DFT results

crystal & space group & system & method & remark & result \\
\hline
Ga$_{8}$BiAs$_{7}$ & F$\bar{4}$3m & Ge$_\text{Ga}$ defect & a hydrogen-like model (on r²SCAN's band mass) & a hydrogen-like estimate & depth of the defect donor level from the conduction band edge (HSE06 hybrid functional) 0.00 eV; HSE06 ionization energy of the deepest defect level, measured from the nearer band edge 0.00 eV \\
SrGeSe$_{2}$ & Pmc2$_{1}$ & - & r²SCAN+rVV10 & - & shear modulus 27 GPa; E-modulus 68 GPa \\